The (11-1) surface plane of monoclinic ZrO2 was studied in DFT-r2SCAN, where its r2SCAN E_ads(H2, molecular) equals -0.13 eV.
Within DFT-r2SCAN, the (10-11) surface plane of ordered CoSb1.5As1.5 [R-3] is found to have a r2SCAN E_ads(H2, molecular) of -0.49 eV.
The (001) surface plane of Y2BiO [P4/nmm] was studied in DFT-r2SCAN, where its r2SCAN E_ads(H2, molecular) equals -0.17 eV.
Within DFT-r2SCAN, the (110) surface of CuAl2-type Ta2Ni [I4/mcm] is found to have a r2SCAN E_ads(H2, molecular) of -0.27 eV.
Within DFT-r2SCAN, the (21-31) surface of Sc7AlO12 [R-3] is found to have a r2SCAN E_ads(H2, molecular) of -0.23 eV.
The (20-1) surface plane of Y2Bi2O [C2/m] was studied in DFT-r2SCAN, where its r2SCAN E_ads(H2, molecular) equals -0.09 eV.
Within DFT-r2SCAN, the (112) surface plane of Ba2LaReO6 [C2/m] is found to have a r2SCAN E_ads(H2, molecular) of -0.12 eV.
The (210) surface plane of RbAcSiO4 [Pnma] was studied in DFT-r2SCAN, where its r2SCAN E_ads(H2, molecular) equals -0.11 eV.
Within DFT-r2SCAN, the (010) surface plane of TbSnGe [Cmcm] is found to have a r2SCAN E_ads(H2, molecular) of -0.16 eV.
Within DFT-r2SCAN, the (110) surface plane of Ag2(AsF6)F [Fd-3m] is found to have a r2SCAN E_ads(H2, molecular) of -0.33 eV.
Within DFT-r2SCAN, the (021) surface plane of PaSnGe [Cmcm] is found to have a r2SCAN E_ads(H2, molecular) of -0.23 eV.
The (100) surface plane of MoTcO6 [Fm-3m] was studied in DFT-r2SCAN, where its r2SCAN E_ads(H2, molecular) equals -0.09 eV.